Relaxed structures from a DFT study of a Ge vacancy near the interface of HfO2 on Ge(001)

They can include metastable forms and reference structures, such as a clean host or a free molecule. Learned potentials proposed many of the starting structures, and made any amorphous part.

A periodic cell (Ge87H4Hf37O86, charge -1, net moment 1 μB), relaxed in HSE06:
214
Lattice="11.3521 0 0 0 11.3521 0 -0.0988 -0.4446 27.7928" pbc="T T T"
Ge 0.35 2.452 0.506
Ge 8.133 5.523 0.524
Ge 5.852 7.944 0.506
Ge 11.083 8.763 0.471
Ge 2.653 0.078 0.594
Ge 5.091 3.24 0.662
Ge 3.28 5.006 0.712
Ge 8.791 11.257 0.706
Ge 9.818 7.003 1.69
Ge 7.082 9.763 1.733
Ge 4.208 1.369 1.943
Ge 1.459 4.067 1.994
Ge 6.931 4.082 2.038
Ge 4.217 6.885 1.976
Ge 1.305 9.904 1.964
Ge 10.103 1.365 2.086
Ge 11.286 5.593 3.18
Ge 5.673 11.21 3.206
Ge 2.777 8.41 3.272
Ge 8.487 8.388 3.266
Ge 8.502 2.732 3.354
Ge 2.79 2.648 3.478
Ge 5.655 5.58 3.483
Ge 0.024 11.235 3.541
Ge 7.093 1.236 4.702
Ge 9.918 4.203 4.72
Ge 1.369 6.956 4.678
Ge 4.247 9.824 4.683
Ge 4.229 4.112 4.822
Ge 7.1 7.026 4.797
Ge 9.883 9.764 4.783
Ge 1.43 1.288 4.934
Ge 5.696 2.675 6.156
Ge 11.315 2.768 6.196
Ge 2.796 5.563 6.153
Ge 8.528 5.599 6.186
Ge -0.012 8.347 6.158
Ge 5.639 8.43 6.165
Ge 2.891 11.2 6.227
Ge 8.482 11.214 6.174
Ge 4.306 1.292 7.635
Ge 9.909 1.295 7.583
Ge 7.102 4.127 7.561
Ge 1.408 4.169 7.606
Ge 4.208 6.992 7.577
Ge 9.953 6.962 7.64
Ge 1.438 9.76 7.569
Ge 7.076 9.817 7.6
Ge 2.838 2.728 9.002
Ge 8.55 2.763 9.006
Ge 5.671 5.572 8.957
Ge 8.549 8.451 9.007
Ge -0.026 11.155 8.953
Ge 5.697 -0.14 9.059
Ge 0.073 5.596 9.065
Ge 2.759 8.323 9.06
Ge 1.433 1.212 10.34
Ge 7.189 6.911 10.35
Ge 7.159 1.307 10.404
Ge 4.213 4.216 10.418
Ge 9.969 4.18 10.44
Ge 4.223 9.78 10.417
Ge 10.17 9.609 10.508
Ge 1.15 7.223 10.616
Ge 5.696 8.299 11.725
Ge 8.745 -0.081 11.761
Ge 0.038 2.618 11.759
Ge 5.685 2.751 11.777
Ge 2.739 5.689 11.866
Ge 8.858 5.875 11.872
Ge 2.754 11.145 11.859
Ge 7.369 4.162 12.846
Ge 7.178 9.862 12.957
Ge 4.224 1.304 13.134
Ge 1.397 4.085 13.197
Ge 4.264 6.998 13.308
Ge 1.262 9.658 13.262
Ge 10.092 1.237 13.387
Ge 6.128 5.691 14.202
Ge 5.665 -0.196 14.376
Ge 8.956 3.157 14.394
Ge 2.689 2.52 14.639
Ge 10.874 4.66 14.614
Ge 8.411 8.481 14.568
Ge 3.197 8.858 14.584
O 7.031 7.246 14.66
Ge 0.384 0.018 14.895
Ge 10.242 6.896 15.223
O 4.524 10.031 15.227
H 6.453 0.49 15.529
O 1.542 1.364 15.545
H 0.015 4.24 16.019
O 6.279 5.26 15.959
O 0.334 7.54 16.002
O 8.379 3.061 16.092
O 3.473 2.872 16.181
O 2.821 8.5 16.284
O 7.878 8.978 16.253
O 3.125 5.654 16.415
O 10.947 10.881 16.399
O 9.014 6.338 16.515
Hf 6.732 7.21 16.772
O 5.154 8.097 17.196
O 4.404 0.595 17.33
Hf 1.862 6.949 17.261
Hf 7.321 4.062 17.404
Hf 4.149 9.853 17.429
O 2.201 10.707 17.439
O 8.233 0.468 17.595
Hf 2.485 1.359 17.576
O 5.665 2.992 17.572
Hf 3.91 4.371 17.657
Hf 6.296 1.078 17.997
O 0.223 5.855 18.006
Hf 8.283 9.823 18.149
Hf 0.385 10.046 18.136
O 2.134 3.327 18.167
O 10.124 8.634 18.158
O 6.172 10.328 18.172
O 5.744 5.599 18.321
Hf 9.78 6.697 18.377
O 0.512 1.097 18.587
O 7.729 7.702 18.564
Hf 9.782 1.493 18.668
O 8.266 5.237 18.774
O 1.665 8.354 18.778
O 7.957 2.674 18.904
O 10.425 3.487 18.932
O 2.723 5.674 18.924
O 9.908 10.807 19.158
Hf 0.848 4.352 19.271
O 3.961 9.818 19.477
O 2.998 1.181 19.705
Hf 6.675 6.433 19.848
O 5.784 0.953 19.887
O 4.235 3.779 19.936
O 0.93 10.395 20.025
O 7.699 10.126 20.123
O 10.094 6.101 20.302
Hf 8.989 3.984 20.426
O 5.926 8.153 20.483
Hf 5.705 10.235 20.539
O 9.781 1.552 20.677
Hf 2.433 9.102 20.672
Hf 1.325 0.933 20.759
O 1.166 2.953 20.794
Hf 4.482 2.09 20.943
Hf 3.329 5.437 20.87
O 1.159 5.48 21.032
O 7.736 5.406 21.191
Hf 9.355 10.552 21.193
O 3.309 7.36 21.328
O 5.296 5.795 21.469
O 10.354 3.924 21.942
O 9.472 8.652 21.919
O 7.954 3.085 22.048
Hf 10.948 6.763 22.001
O 0.846 8.345 22.046
O 4.181 9.585 21.967
O 2.036 10.781 22.05
O 10.911 -0.113 22.328
O 5.376 0.381 22.277
O 3.042 1.705 22.306
Hf 5.128 7.788 22.38
O 8.255 0.28 22.478
O 5.255 3.158 22.612
Hf 0.932 3.923 22.63
O 2.958 4.411 22.562
Hf 6.704 4.557 22.718
O 6.719 9.273 22.72
Hf 9.592 1.969 22.809
Hf 3.608 -0.109 23.317
O 6.721 6.756 23.315
O 0.298 2.092 23.403
O 9.465 6.445 23.365
Hf 0.594 9.869 23.408
O 0.6 5.749 23.533
Hf 8.321 8.209 23.648
Hf 6.712 -0.191 23.839
Hf 3.764 3.296 24.031
O 4.57 7.521 24.305
O 2.437 9.809 24.267
O 9.41 3.403 24.445
O 10.339 9.031 24.411
O 7.239 4.691 24.646
O 9.452 0.955 24.669
O 1.772 3.703 24.694
O 4.956 10.45 24.652
O 3.047 1.421 24.826
O 6.854 1.559 24.91
O 4.708 4.77 24.911
O 7.989 9.908 24.884
O 0.345 -0.197 25.121
Hf 9.224 5.385 25.088
Hf 1.052 1.702 25.254
Hf 6.012 6.337 25.283
Hf 1.362 5.71 25.502
O 8.043 7.061 25.451
Hf 3.607 8.838 25.593
Hf 9.765 10.559 25.609
O 2.145 7.489 25.707
Hf 8.419 2.27 25.815
O 10.883 5.724 26.134
O 11.033 2.376 26.66
O 5.177 7.812 26.666
O 8.542 4.126 26.904
O 8.57 0.489 27.03
H 5.449 2.41 27.034
O 2.426 4.93 26.994
H 0.319 7.957 26.959
O 3.294 9.982 27.195
O 1.536 0.916 27.552
O 6.675 6.064 27.585
O 9.881 9.689 27.583

A periodic cell (Ge87H4Hf37O86, charge -1, net moment 1 μB), relaxed in HSE06:
214
Lattice="11.3521 0 0 0 11.3521 0 -0.0988 -0.4446 27.7928" pbc="T T T"
Ge 0.356 2.411 0.504
Ge 8.17 5.507 0.524
Ge 5.873 7.921 0.485
Ge 11.128 8.734 0.5
Ge 2.657 0.034 0.618
Ge 5.122 3.219 0.639
Ge 3.296 4.987 0.596
Ge 8.822 11.244 0.693
Ge 9.844 6.993 1.706
Ge 7.103 9.753 1.722
Ge 4.228 1.355 1.929
Ge 1.483 4.073 1.933
Ge 4.221 6.854 1.935
Ge 6.955 4.066 2.033
Ge 1.336 9.873 2.009
Ge 10.11 1.358 2.095
Ge 11.328 5.585 3.176
Ge 5.7 11.209 3.206
Ge 2.815 8.378 3.288
Ge 8.513 8.391 3.27
Ge 2.816 2.667 3.448
Ge 8.522 2.723 3.37
Ge 5.67 5.572 3.463
Ge 0.048 11.24 3.551
Ge 7.114 1.231 4.721
Ge 9.956 4.202 4.723
Ge 1.397 6.945 4.701
Ge 4.278 9.82 4.691
Ge 4.251 4.114 4.823
Ge 7.122 7.02 4.786
Ge 9.905 9.773 4.797
Ge 1.466 1.306 4.927
Ge 5.719 2.68 6.168
Ge 0.012 2.785 6.209
Ge 2.836 5.568 6.178
Ge 8.559 5.602 6.187
Ge 0.015 8.359 6.172
Ge 5.691 8.441 6.17
Ge 2.914 11.204 6.236
Ge 8.512 11.221 6.202
Ge 4.352 1.278 7.649
Ge 9.949 1.322 7.591
Ge 7.131 4.139 7.573
Ge 1.464 4.17 7.643
Ge 4.248 7.029 7.583
Ge 1.449 9.78 7.601
Ge 7.12 9.811 7.639
Ge 9.978 6.972 7.653
Ge 2.907 2.714 9.032
Ge 8.569 2.762 9.021
Ge 5.7 5.601 8.961
Ge -0.026 11.177 8.994
Ge 0.126 5.637 9.076
Ge 2.805 8.359 9.08
Ge 8.605 8.461 9.067
Ge 5.737 11.203 9.098
Ge 1.459 1.228 10.357
Ge 7.222 1.282 10.445
Ge 4.296 4.227 10.43
Ge 10.024 4.194 10.411
Ge 7.146 6.986 10.402
Ge 4.221 9.831 10.48
Ge 1.217 7.243 10.643
Ge 10.18 9.648 10.598
Ge 0.092 2.663 11.743
Ge 5.817 2.795 11.784
Ge 2.725 5.607 11.846
Ge 8.735 5.752 11.826
Ge 5.717 8.416 11.832
Ge 2.805 -0.101 11.929
Ge 8.69 -0.123 11.931
Ge 4.221 1.512 13.079
Ge 7.54 3.984 13.068
Ge 10.343 7.265 13.143
Ge 1.347 4.133 13.238
Ge 4.373 6.819 13.21
Ge 7.082 9.898 13.252
Ge 10.284 1.203 13.36
Ge 2.259 9.837 14.04
Ge 6.177 5.503 14.257
Ge 5.369 -0.11 14.39
Ge 10.85 5.174 14.416
Ge 9.391 3.17 14.503
Ge 8.412 8.282 14.547
Ge 2.755 2.721 14.663
O 7.027 7.066 14.731
Ge 0.6 0.213 15.056
O 3.936 10.322 15.062
Ge 3.803 7.492 15.502
H 6.084 0.472 15.633
O 1.676 1.613 15.704
O 3.78 3.466 15.835
H 0.019 5.289 15.845
O 6.089 5.14 16.041
O 8.984 2.844 16.273
O 3.208 6.061 16.413
O 2.64 8.512 16.399
O 8.208 8.631 16.357
O 10.882 -0.007 16.509
O 5.12 8.224 16.513
Hf 6.754 7.018 16.847
O 8.541 5.839 16.851
O 11.273 8.156 17.083
O 7.961 0.325 17.164
Hf 7.61 4.004 17.308
O 4.235 0.688 17.38
Hf 3.983 9.989 17.358
O 5.792 3.075 17.532
O 2.013 10.684 17.548
Hf 4.077 4.46 17.573
Hf 1.667 7.081 17.592
Hf 6.237 1.127 17.929
Hf 2.305 1.331 17.929
Hf 9.763 1.55 17.927
O 0.167 5.766 17.883
O 2.215 3.382 17.955
Hf 9.812 6.973 18.121
Hf 8.083 9.871 18.115
Hf 0.128 9.986 18.138
O 6.004 10.259 18.124
O 5.534 5.954 18.319
O 7.645 7.621 18.575
O 0.415 1.282 18.677
O 8.02 2.339 18.69
O 9.679 -0.233 18.845
O 10.319 3.482 18.795
O 2.683 5.686 18.823
O 9.796 8.857 18.964
Hf 0.81 4.262 19.14
O 7.791 4.813 19.061
O 1.566 8.376 19.05
O 3.849 9.766 19.395
O 5.656 0.954 19.805
O 4.203 3.79 19.803
O 2.794 1.135 19.884
Hf 6.685 6.368 19.945
O 9.984 6.292 19.964
O 7.635 10.228 20.089
O 0.439 10.407 20.11
Hf 8.984 3.84 20.431
O 5.942 8.168 20.516
Hf 5.607 10.231 20.462
O 1.183 3.01 20.722
O 1.146 5.52 20.849
Hf 3.284 5.474 20.783
Hf 2.33 9.149 20.772
Hf 0.792 0.998 20.926
O 10.079 1.669 20.86
Hf 4.388 2.101 20.892
Hf 9.517 10.28 20.899
O 7.81 5.381 21.34
O 3.275 7.392 21.298
O 5.267 5.785 21.448
O 10.378 4.436 21.757
Hf 10.774 6.675 21.803
O 9.397 8.505 21.844
O 4.129 9.605 21.924
O 8.002 2.983 22.049
O 0.772 8.293 21.995
O 1.906 10.851 22.046
O 5.355 0.347 22.206
O 10.774 -0.29 22.372
O 8.3 0.048 22.378
O 3.135 1.77 22.431
Hf 5.094 7.778 22.376
O 5.24 3.146 22.518
Hf 0.856 4.011 22.518
O 2.905 4.432 22.464
Hf 9.433 1.668 22.78
Hf 6.695 4.511 22.757
O 6.665 9.197 22.807
O 0.291 2.012 23.05
Hf 3.57 -0.103 23.295
O 6.679 6.703 23.323
O 9.465 6.448 23.367
Hf 0.581 9.742 23.418
O 0.632 5.83 23.452
Hf 6.714 -0.253 23.74
Hf 8.318 8.187 23.656
Hf 3.652 3.245 23.917
O 2.488 9.682 24.149
O 4.548 7.507 24.306
O 9.605 3.41 24.425
O 10.32 8.939 24.417
O 1.63 3.67 24.554
O 4.939 10.544 24.644
O 9.827 0.963 24.745
O 7.269 1.517 24.666
O 7.317 4.641 24.663
O 4.773 4.717 24.718
O 2.83 1.384 24.811
O 8.038 9.941 24.863
Hf 0.814 1.656 25.032
O 0.447 -0.363 25.135
Hf 9.261 5.39 25.051
Hf 6.008 6.29 25.25
Hf 1.355 5.71 25.393
O 8.032 7.049 25.438
Hf 3.59 8.814 25.587
Hf 9.821 10.477 25.623
O 2.127 7.485 25.732
Hf 8.668 2.288 25.813
O 10.922 5.725 26.114
O 5.185 7.773 26.649
O 11.001 2.32 26.663
O 2.532 4.858 26.824
O 8.614 4.11 26.921
O 8.627 0.452 27.006
H 5.514 2.38 27.024
H 0.388 7.925 27.001
O 3.289 9.954 27.198
O 1.472 0.811 27.639
O 6.704 6.036 27.59
O 9.92 9.65 27.605

A periodic cell (Ge87H4Hf37O86, charge -2), relaxed in HSE06:
214
Lattice="11.3521 0 0 0 11.3521 0 -0.0988 -0.4446 27.7928" pbc="T T T"
Ge 0.355 2.407 0.508
Ge 8.165 5.502 0.523
Ge 5.869 7.916 0.486
Ge 11.122 8.728 0.507
Ge 2.654 0.03 0.62
Ge 5.116 3.214 0.647
Ge 3.291 4.982 0.606
Ge 8.82 11.24 0.697
Ge 9.836 6.987 1.713
Ge 7.098 9.747 1.729
Ge 4.224 1.348 1.938
Ge 1.48 4.064 1.944
Ge 4.221 6.848 1.944
Ge 6.954 4.06 2.036
Ge 1.337 9.864 2.011
Ge 10.11 1.353 2.102
Ge 11.324 5.58 3.185
Ge 5.693 11.202 3.219
Ge 2.814 8.371 3.3
Ge 8.508 8.386 3.281
Ge 8.522 2.722 3.381
Ge 2.811 2.655 3.462
Ge 5.675 5.568 3.472
Ge 0.045 11.227 3.555
Ge 7.113 1.226 4.729
Ge 9.958 4.202 4.738
Ge 1.395 6.939 4.713
Ge 4.273 9.811 4.711
Ge 4.251 4.109 4.828
Ge 7.122 7.017 4.805
Ge 9.903 9.765 4.809
Ge 1.461 1.287 4.938
Ge 5.717 2.675 6.176
Ge 0.009 2.769 6.214
Ge 2.839 5.561 6.188
Ge 8.574 5.613 6.211
Ge 0.014 8.353 6.189
Ge 5.689 8.437 6.192
Ge 8.509 11.216 6.213
Ge 2.896 11.181 6.263
Ge 9.953 1.31 7.606
Ge 7.133 4.144 7.574
Ge 1.464 4.15 7.641
Ge 4.229 7.036 7.604
Ge 1.426 9.763 7.649
Ge 4.35 1.262 7.652
Ge 9.994 6.979 7.696
Ge 7.134 9.797 7.66
Ge 2.913 2.699 9.034
Ge 8.56 2.759 9.016
Ge 5.702 5.605 8.958
Ge 11.272 11.141 9.039
Ge 0.173 5.63 9.086
Ge 2.764 8.313 9.13
Ge 8.647 8.506 9.114
Ge 5.737 11.198 9.103
Ge 1.447 1.213 10.347
Ge 4.33 4.203 10.428
Ge 10.039 4.187 10.386
Ge 7.154 7.002 10.387
Ge 7.203 1.302 10.454
Ge 4.214 9.815 10.476
Ge 1.198 7.189 10.758
Ge 10.205 9.632 10.759
Ge 0.093 2.656 11.74
Ge 5.831 2.806 11.78
Ge 2.772 5.555 11.8
Ge 8.755 5.761 11.79
Ge 5.723 8.42 11.837
Ge 2.814 -0.094 11.924
Ge 8.648 -0.093 11.894
Ge 4.225 1.524 13.078
Ge 7.571 3.999 13.056
Ge 10.386 7.307 13.052
Ge 1.368 4.129 13.217
Ge 4.382 6.795 13.19
Ge 10.253 1.213 13.35
Ge 7.078 9.917 13.257
Ge 2.241 9.852 14.026
Ge 6.21 5.524 14.238
Ge 5.359 -0.108 14.386
Ge 10.887 5.223 14.369
Ge 9.431 3.207 14.499
Ge 8.444 8.313 14.536
Ge 2.748 2.722 14.655
O 7.06 7.081 14.727
Ge 0.578 0.225 15.033
O 3.92 10.336 15.074
Ge 3.801 7.487 15.483
H 6.059 0.49 15.636
O 1.669 1.611 15.706
O 3.768 3.455 15.848
H 0.075 5.358 15.793
O 6.111 5.149 16.027
O 9.001 2.864 16.273
O 3.212 6.06 16.413
O 2.642 8.507 16.397
O 8.206 8.649 16.364
O 10.877 -0.002 16.508
O 5.118 8.224 16.501
Hf 6.763 7.033 16.829
O 8.552 5.851 16.851
O 11.271 8.163 17.083
O 7.96 0.335 17.16
Hf 7.616 4.017 17.289
Hf 3.979 9.99 17.337
O 4.23 0.693 17.384
O 5.797 3.083 17.525
O 2.012 10.682 17.547
Hf 4.074 4.462 17.565
Hf 1.667 7.081 17.584
Hf 6.234 1.136 17.917
Hf 2.301 1.334 17.909
Hf 9.762 1.556 17.915
O 0.164 5.77 17.884
O 2.21 3.385 17.961
Hf 9.813 6.983 18.118
Hf 8.081 9.879 18.107
Hf 0.125 9.994 18.128
O 6.002 10.263 18.12
O 5.534 5.956 18.309
O 7.645 7.625 18.573
O 0.414 1.28 18.675
O 8.023 2.344 18.687
O 9.676 -0.226 18.841
O 10.323 3.483 18.796
O 2.681 5.688 18.823
O 1.566 8.369 19.049
O 9.794 8.866 18.969
Hf 0.808 4.269 19.14
O 7.794 4.815 19.051
O 3.847 9.764 19.385
O 5.656 0.96 19.797
O 4.203 3.793 19.803
O 2.79 1.14 19.876
Hf 6.683 6.369 19.929
O 9.984 6.298 19.963
O 7.632 10.229 20.088
O 0.441 10.407 20.103
Hf 8.98 3.835 20.421
Hf 5.602 10.233 20.445
O 5.94 8.17 20.511
O 1.183 3.013 20.722
Hf 3.282 5.476 20.781
Hf 2.33 9.15 20.761
Hf 0.793 0.998 20.913
O 10.081 1.673 20.859
Hf 4.383 2.101 20.884
O 1.144 5.523 20.851
Hf 9.515 10.278 20.891
O 7.806 5.378 21.328
O 3.274 7.394 21.297
O 5.266 5.787 21.442
O 10.376 4.433 21.752
Hf 10.772 6.674 21.8
O 9.395 8.505 21.844
O 4.131 9.607 21.915
O 8.001 2.982 22.045
O 0.769 8.293 21.991
O 1.906 10.852 22.039
O 5.357 0.347 22.201
O 10.774 -0.29 22.365
O 8.299 0.05 22.377
O 3.136 1.769 22.428
Hf 5.097 7.779 22.369
O 5.238 3.149 22.515
Hf 0.854 4.011 22.517
O 2.902 4.432 22.463
Hf 6.695 4.513 22.747
Hf 9.435 1.67 22.777
O 6.666 9.193 22.811
O 0.29 2.013 23.054
Hf 3.571 -0.105 23.287
O 6.677 6.7 23.319
O 9.462 6.444 23.364
Hf 0.58 9.742 23.41
O 0.63 5.828 23.452
Hf 6.715 -0.254 23.735
Hf 8.317 8.185 23.654
Hf 3.651 3.244 23.914
O 2.487 9.681 24.142
O 4.548 7.508 24.301
O 9.598 3.405 24.422
O 10.321 8.938 24.415
O 1.631 3.669 24.555
O 4.938 10.543 24.638
O 9.823 0.958 24.743
O 7.262 1.513 24.672
O 7.309 4.64 24.656
O 4.762 4.718 24.724
O 2.831 1.384 24.808
O 8.039 9.94 24.861
Hf 0.816 1.654 25.034
Hf 9.255 5.384 25.049
O 0.446 -0.364 25.131
Hf 6.003 6.289 25.248
Hf 1.353 5.707 25.396
O 8.029 7.047 25.435
Hf 3.588 8.814 25.584
Hf 9.821 10.474 25.624
O 2.126 7.484 25.727
Hf 8.666 2.28 25.815
O 10.917 5.719 26.109
O 5.18 7.77 26.647
O 11 2.315 26.662
O 2.518 4.861 26.837
O 8.608 4.106 26.915
O 8.628 0.449 27.006
H 5.504 2.373 27.03
H 0.372 7.913 27.005
O 3.285 9.958 27.189
O 1.473 0.81 27.635
O 6.699 6.031 27.582
O 9.918 9.647 27.604

A periodic cell (Ge87H4Hf37O86, charge -2), relaxed in HSE06:
214
Lattice="11.3521 0 0 0 11.3521 0 -0.0988 -0.4446 27.7928" pbc="T T T"
Ge 0.335 2.444 0.517
Ge 8.116 5.52 0.521
Ge 5.836 7.941 0.501
Ge 11.07 8.755 0.477
Ge 2.638 0.064 0.601
Ge 5.064 3.232 0.669
Ge 3.252 5.002 0.725
Ge 8.783 11.248 0.703
Ge 9.801 6.994 1.698
Ge 7.063 9.758 1.734
Ge 4.187 1.358 1.955
Ge 1.44 4.052 2.014
Ge 6.912 4.075 2.037
Ge 4.202 6.88 1.98
Ge 1.288 9.894 1.975
Ge 10.083 1.358 2.094
Ge 11.262 5.577 3.193
Ge 5.651 11.195 3.217
Ge 2.755 8.396 3.282
Ge 8.468 8.386 3.273
Ge 8.478 2.724 3.363
Ge 2.768 2.629 3.498
Ge 5.64 5.573 3.489
Ge 0.002 11.227 3.55
Ge 7.07 1.225 4.71
Ge 9.898 4.187 4.742
Ge 1.338 6.946 4.687
Ge 4.219 9.81 4.698
Ge 4.207 4.105 4.828
Ge 7.088 7.019 4.805
Ge 9.854 9.768 4.801
Ge 1.404 1.27 4.957
Ge 5.668 2.658 6.16
Ge 11.291 2.747 6.227
Ge 2.759 5.545 6.156
Ge 8.521 5.601 6.208
Ge 11.311 8.342 6.168
Ge 5.619 8.414 6.171
Ge 8.457 11.223 6.202
Ge 2.851 11.169 6.255
Ge 4.272 1.275 7.64
Ge 9.903 1.278 7.645
Ge 7.092 4.107 7.551
Ge 1.379 4.154 7.633
Ge 4.165 6.982 7.566
Ge 1.394 9.729 7.611
Ge 7.052 9.802 7.607
Ge 9.943 6.967 7.678
Ge 5.598 5.506 8.905
Ge 2.81 2.7 9.026
Ge 8.529 2.781 9.045
Ge 8.558 8.498 9.032
Ge 11.269 11.089 9.03
Ge 0.135 5.659 9.101
Ge 2.712 8.266 9.082
Ge 5.665 11.203 9.057
Ge 7.038 6.966 10.212
Ge 1.388 1.193 10.365
Ge 7.106 1.319 10.405
Ge 4.195 4.18 10.449
Ge 10.043 4.205 10.445
Ge 4.149 9.783 10.388
Ge 10.125 9.583 10.682
Ge 1.156 7.236 10.771
Ge 8.679 -0.039 11.716
Ge 8.555 5.755 11.698
Ge 5.619 8.315 11.684
Ge 0.021 2.594 11.823
Ge 5.654 2.708 11.773
Ge 2.759 5.626 11.877
Ge 2.729 11.126 11.886
Ge 7.284 9.701 12.859
Ge 7.315 4.064 12.955
Ge 4.322 1.174 13.159
Ge 1.476 3.991 13.229
Ge 4.281 6.966 13.311
Ge 1.261 9.607 13.3
Ge 10.043 1.188 13.41
Ge 8.785 7.705 13.37
Ge 6.15 5.691 14.25
Ge 9.023 3.151 14.447
O 7.259 7.172 14.373
Ge 5.825 10.99 14.365
Ge 2.764 2.403 14.646
Ge 3.231 8.823 14.604
Ge 11.005 4.566 14.717
Ge 0.373 -0.015 14.912
Ge 10.406 6.861 15.121
O 4.566 9.998 15.213
H 6.554 0.389 15.511
O 1.57 1.303 15.542
O 0.447 7.584 15.917
O 6.415 5.424 16.007
O 8.367 3.134 16.114
H 0.103 4.054 16.096
O 3.464 2.826 16.205
O 2.929 8.457 16.319
O 7.925 9.285 16.26
O 3.128 5.624 16.43
O 9.134 6.566 16.407
O 10.948 10.934 16.44
Hf 7.072 7.569 16.471
O 5.361 8.111 17.13
O 4.426 0.563 17.337
Hf 1.89 6.95 17.265
Hf 7.253 4.125 17.405
Hf 4.241 9.803 17.428
O 2.233 10.675 17.441
O 5.646 2.972 17.524
O 8.225 0.564 17.637
Hf 2.504 1.321 17.601
Hf 3.887 4.344 17.693
Hf 6.285 1.105 18.025
O 0.23 5.863 17.956
Hf 8.316 9.89 18.123
Hf 0.406 10.074 18.148
O 2.113 3.3 18.181
O 10.185 8.676 18.185
O 6.19 10.361 18.249
Hf 9.814 6.754 18.337
O 5.626 5.402 18.463
O 7.788 7.748 18.468
O 0.533 1.09 18.613
Hf 9.78 1.542 18.681
O 8.286 5.317 18.673
O 1.681 8.351 18.786
O 10.441 3.516 18.93
O 2.697 5.67 18.936
O 7.973 2.758 18.959
O 9.92 10.862 19.158
Hf 0.863 4.378 19.273
O 3.978 9.796 19.46
Hf 6.652 6.491 19.697
O 2.979 1.15 19.757
O 5.78 0.994 19.915
O 4.149 3.747 19.973
O 0.902 10.378 20.056
O 7.718 10.152 20.154
O 10.113 6.121 20.269
Hf 8.993 4.082 20.386
O 5.927 8.178 20.446
Hf 5.727 10.26 20.52
O 9.863 1.547 20.699
Hf 2.448 9.123 20.664
Hf 1.252 0.939 20.758
O 1.178 2.971 20.801
Hf 3.338 5.448 20.882
Hf 4.457 2.094 20.981
O 1.161 5.502 21.044
O 7.697 5.485 21.086
Hf 9.373 10.585 21.184
O 3.309 7.384 21.314
O 5.283 5.822 21.462
O 10.357 3.97 21.928
O 9.491 8.676 21.923
O 7.972 3.159 22.002
Hf 10.952 6.775 21.99
O 4.189 9.614 21.958
O 0.86 8.347 22.055
O 2.042 10.816 22.054
O 10.927 -0.112 22.348
O 5.373 0.413 22.302
Hf 5.138 7.808 22.342
O 3.057 1.756 22.389
O 8.262 0.329 22.472
O 5.261 3.21 22.624
Hf 0.933 3.944 22.626
O 2.955 4.462 22.598
Hf 6.706 4.618 22.648
O 6.726 9.3 22.705
Hf 9.579 2.016 22.794
Hf 3.608 -0.089 23.33
O 9.448 6.453 23.34
O 6.723 6.786 23.291
O 0.283 2.116 23.395
Hf 0.601 9.868 23.405
O 0.584 5.766 23.539
Hf 8.322 8.229 23.627
Hf 6.714 -0.175 23.829
Hf 3.761 3.313 24.045
O 4.575 7.542 24.281
O 2.442 9.818 24.268
O 9.392 3.419 24.441
O 10.349 9.033 24.421
O 7.216 4.722 24.594
O 9.47 0.972 24.668
O 1.757 3.718 24.703
O 4.962 10.464 24.661
O 3.032 1.438 24.87
O 6.864 1.565 24.921
O 7.999 9.924 24.867
O 4.674 4.787 24.976
O 0.353 -0.191 25.126
Hf 9.2 5.405 25.067
Hf 1.037 1.716 25.244
Hf 5.995 6.346 25.257
O 8.03 7.075 25.44
Hf 1.341 5.716 25.503
Hf 3.608 8.841 25.584
Hf 9.773 10.567 25.601
O 2.149 7.488 25.703
Hf 8.432 2.269 25.817
O 10.856 5.739 26.122
O 11.02 2.377 26.672
O 5.169 7.812 26.661
O 8.513 4.136 26.891
O 8.573 0.485 27.033
H 5.419 2.392 27.044
O 2.363 4.938 27.03
H 0.317 7.947 26.971
O 3.282 9.973 27.2
O 1.513 0.902 27.574
O 6.666 6.069 27.589
O 9.873 9.681 27.583
